Task: estimate the r2SCAN-L result for Ca3YAl8 (space group P3m1).
Answer: density of states within about 0.4 eV of the Fermi energy 0.519 states/eV per atom

Task: estimate the HSE06 hybrid DFT result for a BaCrS2(100) slab (space group P4/nmm) (slab thickness = 4.5 Å).
Answer: net magnetic moment μ 1.00 μB per atom